compound; case; theory; remark; result
three-layer WSe2/MoSe2/WSe2 vdW heterostack with stacking order AbA-BcB-CaC (lowest layer first); sites lettered from the bottom, anions in capitals, strained to a common lattice; HSE06 on r2SCAN+rVV10 geometries; not checked against measurements; "zone-center VBM energy with the top-side vacuum level set to zero -5.434 eV; projected weight of the highest-energy valence band state on layer 1 from the bottom 17 %; projected weight of the highest-energy valence band state on layer 2 from the bottom 49 %; projected weight of the highest-energy valence band state on layer 3 from the bottom 34 %; CB edge position (K point) vs. top vacuum level -3.837 eV; CBM weight on layer 1 from the bottom 0.00 %"
single-layer ZrS2 capped with an oppositely oriented SnS2 monolayer in the AbC BaC arrangement; sites lettered from the bottom, anions in capitals, strained to a common lattice; DFT-LDA; not checked against measurements; "valence band maximum with respect to the top-surface vacuum level -6.561 eV; conduction band minimum relative to the top vacuum level -5.683 eV"
3-layer stack of H-MoTe2 in AbA BcB AbA stacking; sites lettered from the bottom, anions in capitals; optB86b-vdW; not checked against measurements; "valence band maximum with respect to the top-surface vacuum level -4.946 eV; conduction band minimum relative to the top vacuum level -4.029 eV"
a bilayer of H-WSTe (S-W-Te from the bottom) on WSe2 in AbA CaC stacking; sites lettered from the bottom, anions in capitals, strained to a common lattice; rev-vdW-DF2; not checked against measurements; "valence band maximum with respect to the top-surface vacuum level -3.803 eV; conduction band minimum relative to the top vacuum level -3.268 eV"
5-layer stack of WSe2 in AbA CaC AbA BcB CaC stacking; sites lettered from the bottom, anions in capitals; HSE06 on r2SCAN+rVV10 geometries; not checked against measurements; "zone-center VBM energy with the top-side vacuum level set to zero -5.313 eV; projected weight of the highest-energy valence band state on layer 1 from the bottom 2 %; projected weight of the highest-energy valence band state on layer 2 from the bottom 11 %; projected weight of the highest-energy valence band state on layer 3 from the bottom 31 %; projected weight of the highest-energy valence band state on layer 4 from the bottom 42 %; projected weight of the highest-energy valence band state on layer 5 from the bottom 14 %"
a 5-layer stack of BN in Ab Bc Ab Bc Ca stacking; sites lettered from the bottom, anions in capitals; DFT-LDA; not checked against measurements; "valence band maximum with respect to the top-surface vacuum level -5.837 eV; conduction band minimum relative to the top vacuum level -1.781 eV"
5-layer MoS2 with AbA BcB CaC AbA BcB stacking; sites lettered from the bottom, anions in capitals; optB86b-vdW; not checked against measurements; "valence band maximum with respect to the top-surface vacuum level -5.590 eV; conduction band minimum relative to the top vacuum level -4.659 eV"
WS2/MoS2/WS2 van der Waals heterostructure with the stacking sequence AbA/BcB/AbA; sites lettered from the bottom, anions in capitals, strained to a common lattice; r2SCAN+rVV10; not checked against measurements; "zone-center VBM energy with the top-side vacuum level set to zero -5.461 eV; projected weight of the highest-energy valence band state on layer 1 from the bottom 24 %; projected weight of the highest-energy valence band state on layer 2 from the bottom 53 %; projected weight of the highest-energy valence band state on layer 3 from the bottom 24 %; CB edge position (K point) vs. top vacuum level -4.316 eV; CBM weight on layer 1 from the bottom 0.00 %"
180°-twisted SnS2 bilayer with AbC AcB stacking; at -2% biaxial strain, sites lettered from the bottom, anions in capitals; r2SCAN+rVV10; not checked against measurements; "valence band edge relative to the vacuum level above the top surface (at 0.27 of the distance from Γ to M) -6.913 eV; projected weight of the highest-energy valence band state on layer 1 from the bottom 53 %; projected weight of the highest-energy valence band state on layer 2 from the bottom 47 %; EC(M) − E_vac,top -5.142 eV; CBM weight on layer 1 from the bottom 41 %; CBM weight on layer 2 from the bottom 59 %"
monolayer PtSe2 on monolayer GaSe (parallel, AbbA CaB stacking); sites lettered from the bottom, anions in capitals, strained to a common lattice; rev-vdW-DF2; not checked against measurements; "valence band maximum with respect to the top-surface vacuum level -5.617 eV; conduction band minimum relative to the top vacuum level -4.553 eV"
single-layer ZrS2 capped with an oppositely oriented HfS2 monolayer in the AbC BaC arrangement; sites lettered from the bottom, anions in capitals, strained to a common lattice; rev-vdW-DF2; not checked against measurements; "valence band maximum with respect to the top-surface vacuum level -6.542 eV; conduction band minimum relative to the top vacuum level -5.546 eV"
stack of α-In2Se3 (fourfold side up), α-In2Se3 (fourfold side down) and α-In2Se3 (fourfold side down) (bottom to top) in AcBbA BaAcB AbBcA stacking; sites lettered from the bottom, anions in capitals; rev-vdW-DF2; "not checked against measurements; rough, as the gap is nearly or fully closed"; "valence band maximum with respect to the top-surface vacuum level -6.480 eV; conduction band minimum relative to the top vacuum level -6.562 eV"
monolayer H-MoTe2 on a polar monolayer of CuInP2S6; √3×√3 on 1×1 cells, rotated by 30°, the polar layer strained to fit, the polar layer's dipole away from H-MoTe2, which lies on its side without the Cu; HSE06 on r2SCAN+rVV10 geometries; not checked against measurements; "valence band maximum relative to the vacuum above (at Γ in the supercell's folded zone) -5.223 eV; projected weight of the highest-energy valence band state on layer 1 from the bottom 0.00 %; projected weight of the highest-energy valence band state on layer 2 from the bottom 100 %; EC(supercell Γ) − E_vac(top) -4.258 eV; CBM weight on layer 1 from the bottom 96 %; CBM weight on layer 2 from the bottom 4 %"
antiparallel bilayer of SnS2 on H-MoTe2 in AbA CbA stacking; sites lettered from the bottom, anions in capitals, strained to a common lattice; optB86b-vdW; not checked against measurements; "valence band maximum with respect to the top-surface vacuum level -5.361 eV; conduction band minimum relative to the top vacuum level -5.204 eV"
parallel bilayer InSe with AbbA BccB stacking; at -2% biaxial strain, sites lettered from the bottom, anions in capitals; optB86b-vdW; not checked against measurements; "valence band maximum with respect to the top-surface vacuum level -5.931 eV; conduction band minimum relative to the top vacuum level -4.586 eV"
5-layer stack of WS2 in AbA CaC AbA BaB AcA stacking; sites lettered from the bottom, anions in capitals; DFT-LDA; not checked against measurements; "valence band maximum with respect to the top-surface vacuum level -5.373 eV; conduction band minimum relative to the top vacuum level -4.425 eV"
180°-twisted PtSe2 bilayer with AbC AcB stacking; at -4% biaxial strain, sites lettered from the bottom, anions in capitals; r2SCAN+rVV10; not checked against measurements; "VBM energy at 0.23 of the way from Γ to K, with the vacuum level above the slab set to zero -5.472 eV; projected weight of the highest-energy valence band state on layer 1 from the bottom 55 %; projected weight of the highest-energy valence band state on layer 2 from the bottom 45 %; vacuum-aligned CBM at fractional position 0.73 along Γ→K (top-side vacuum reference) -4.532 eV; CBM weight on layer 1 from the bottom 34 %; CBM weight on layer 2 from the bottom 66 %"
vertical heterostructure of one PtSe2 monolayer on one polar α-In2Se3-type Ga2Se3 monolayer; 1×1 on 1×1 cells, the polar layer strained to fit, the polar layer's dipole away from PtSe2, which lies on its sixfold side; rev-vdW-DF2 with spin-orbit coupling; not checked against measurements; "VBM energy at 0.31 of the way from Γ to K, with the vacuum level above the slab set to zero -5.602 eV; projected weight of the highest-energy valence band state on layer 1 from the bottom 21 %; projected weight of the highest-energy valence band state on layer 2 from the bottom 79 %; conduction band edge position Ec relative to the upper vacuum level, at 0.96 of the way from the zone center to M -5.115 eV; CBM weight on layer 1 from the bottom 92 %; CBM weight on layer 2 from the bottom 8 %"
180°-twisted ZrSe2 bilayer with AbC AcB stacking; under a vertical pressure of 2 GPa, sites lettered from the bottom, anions in capitals; DFT-LDA; "not checked against measurements; rough, as the gap is nearly or fully closed"; "valence band maximum with respect to the top-surface vacuum level -5.545 eV; conduction band minimum relative to the top vacuum level -5.401 eV"
Janus WSSe homobilayer with atomic sequence S-W-Se-Se-W-S and stacking sequence AbA BcB from bottom to top; sites lettered from the bottom, anions in capitals; HSE06 on r2SCAN+rVV10 geometries; not checked against measurements; "zone-center VBM energy with the top-side vacuum level set to zero -6.070 eV; projected weight of the highest-energy valence band state on layer 1 from the bottom 46 %; projected weight of the highest-energy valence band state on layer 2 from the bottom 54 %; vacuum-aligned CBM at fractional position 0.55 along Γ→K (top-side vacuum reference) -4.042 eV; CBM weight on layer 1 from the bottom 56 %; CBM weight on layer 2 from the bottom 44 %"
monolayer GaSe-type AlS on a polar monolayer of CuInP2S6; √3×√3 on 1×1 cells, rotated by 30°, the polar layer strained to fit, the polar layer's dipole towards GaSe-type AlS, which lies on its side with the Cu; HSE06 on r2SCAN+rVV10 geometries; not checked against measurements; "valence band maximum relative to the vacuum above (at K in the supercell's folded zone) -6.528 eV; projected weight of the highest-energy valence band state on layer 1 from the bottom 100 %; projected weight of the highest-energy valence band state on layer 2 from the bottom 0.00 %; conduction band minimum relative to the vacuum above (at M in the supercell's folded zone) -3.933 eV; CBM weight on layer 1 from the bottom 3 %; CBM weight on layer 2 from the bottom 97 %"
an SnS-type monolayer of GeS; at +2% biaxial strain, relaxed from a polar start; HSE06 on r2SCAN+rVV10 geometries; not checked against measurements; "zone-center VBM energy with the top-side vacuum level set to zero -5.603 eV; vacuum-aligned CBM at fractional position 0.77 along Γ→Y (top-side vacuum reference) -3.076 eV"
bilayer of WSSe (Se-W-S from the bottom) on MoSSe (S-Mo-Se from the bottom) in AbA CbC stacking; sites lettered from the bottom, anions in capitals, strained to a common lattice; HSE06 on r2SCAN+rVV10 geometries; not checked against measurements; "zone-center VBM energy with the top-side vacuum level set to zero -6.149 eV; projected weight of the highest-energy valence band state on layer 1 from the bottom 28 %; projected weight of the highest-energy valence band state on layer 2 from the bottom 72 %; CB edge position (K point) vs. top vacuum level -4.358 eV; CBM weight on layer 1 from the bottom 100 %; CBM weight on layer 2 from the bottom 0.00 %"
monolayer H-MoSTe (S–Mo–Te, S side down) stacked on monolayer MoSe2 in the AbA CbC configuration; sites lettered from the bottom, anions in capitals, strained to a common lattice; DFT-LDA; not checked against measurements; "valence band maximum with respect to the top-surface vacuum level -3.850 eV; conduction band minimum relative to the top vacuum level -3.560 eV"